First-principles data

formula  space group  system  method  remark  strain energy per atom [meV atom⁻¹]  mean in-plane stress σ∥ (positive = tensile) [GPa]
B2S2O9  No. 5  +1% biaxial strain in the (001) plane  SevenNet-0+D3(BJ) (machine-learned potential)  -  0.979  1.423
CaAuSb  P63mc  +2.4% biaxial strain in the (10-10) plane  r2SCAN  -  7.135  1.858
Ag2ZnSiO4  No. 7  -0.8% biaxial strain in the (001) plane  PBEsol  -  0.645  -0.868
Fe7InN2  No. 225  +1.5% biaxial strain in the (001) plane  HSE06  doubtful  3.211  3.260